Calculated properties

Q: What does r²SCAN+rVV10 + transition-state theory with a kT/h prefactor give for a C3≡Si• dangling bond near the SiO$_2$/4H-SiC(1$\bar{1}$00) interface (0.2 Å into the 4H-SiC from interface 1, total charge 0, reaction: Si• + HF → Si-F + H) (remark: one path at one site in one model; the released atom ends up bonded, not free; a higher saddle may be missing; the products have a lower arrangement; not checked against measurements)?
A: The log10 k$_r$ (s⁻¹, ZPE-corrected, T = 125 °C) is 2.3 and the log10 k$_r$ (s⁻¹, ZPE-corrected, T = 400 °C) is 6.9.

Q: What does harmonic transition-state theory on RPBE//rev-vdW-DF2 give for the surface reaction NH$_3$* → NH$_2$* + H* over Ru(10$\bar{1}$5) in the presence of 1.8 adsorbed acac groups per nm² (1.69 nm² cell, acac: acetylacetonate) (remark: any barrier to entering the layer is left out)?
A: The common logarithm of the reaction probability per surface collision from the gas phase at 300 °C, layer blocking not included is -5.9.